tetragonal ZnIn₂GeN₄ (space group I4̄2m) by GGA-PBEsol -> B0 154 GPa
tetragonal Cu₆MgGe (space group P4/mmm) by GGA-PBEsol -> B0 131 GPa
cubic YMgAl₄ (space group F4̄3m) by r²SCAN -> B0 77 GPa
trigonal Fe₈MnNi (space group P3m1) by PET-OMat-S (machine-learned potential) -> B0 168 GPa
hexagonal UZnGa (space group P6₃/mmc) by GGA-PBEsol -> B0 106 GPa
tetragonal TaRh (space group P4/mmm) by GGA-PBEsol -> B0 262 GPa
rhombohedral CsBiS₂ (space group R3m) by HSE06 -> B0 39 GPa
rhombohedral SrCaIrRh₃ (space group R3m) by PET-MAD-S 1.6 (machine-learned potential) -> B0 128 GPa
rhombohedral MgZnSeTe (space group R3m) by PET-MAD-S 1.6 (machine-learned potential) -> B0 43 GPa
tetragonal BaCu₂P₂ (space group I4/mmm) by PET-OMat-S (machine-learned potential) -> B0 65 GPa
tetragonal NbMnPd₆ (space group P4/mmm), external pressure of 10 GPa by HSE06 -> B0 227 GPa
orthorhombic Ta₂IrCo₃Ni₂ (space group Cmmm) by GGA-PBEsol -> B0 272 GPa